First-principles data

- Hf2RhZn (P4/mmm), (110) surface, 11.6 Å film: r2SCAN surface energy 1.80 J/m²
- Si7CGe6 (R3), B substituting for Si (site 2 of 3), 1 in 14: rVV10 calculated widest gap near the Fermi level 0.468 eV, calculated gap between filled and empty levels 0.000 eV
- BaHfS3 (R-3c), (10-10) surface, 4.1 Å film: HSE06 calculated band gap 3.57 eV
- SnSi4C (No. 44), neutral silicon-on-carbon antisite, calculated in a cell of 30 atoms: LDA density of states within about 0.4 eV of the Fermi level 0.127 states/eV per atom
- GaNi2CoY4 (No. 25): HSE06 density of states within about 0.4 eV of the Fermi level 0.564 states/eV per atom
- TiSi2 (No. 15): HSE06 density of states within about 0.4 eV of the Fermi level 0.200 states/eV per atom
- NiCa2 (No. 63): r2SCAN volume 28.3 Å³ per atom
- CdK2GeS4 (No. 121): HSE06 (remark: doubtful) hole mass (harmonic mean over directions) 0.942 m_e
- famatinite Cu3SbS4, hafnium substitutional on antimony, 1 of 4 replaced: SCAN+rVV10 (remark: doubtful: it includes the strain energy of another functional's geometry) substitution energy -3.99 eV
- Ga2CoTi6 (No. 189), manganese substitutional on titanium (14-fold site), Mn doping level: 16.7%: r2SCAN (remark: doubtful: a missing or small moment may come from starting with too little spin, or none) density of states within about 0.4 eV of the Fermi level 0.897 states/eV per atom
- Pd4Sc2LaMg (No. 166), tantalum substitutional on scandium, 1 of 8 replaced: r2SCAN density of states within about 0.4 eV of the Fermi level 0.620 states/eV per atom
- TaW4S8Se2 (Cm), sheet, 1 layer: HSE06+D3(BJ) density of states within about 0.2 eV of the Fermi level 0.162 states/eV per atom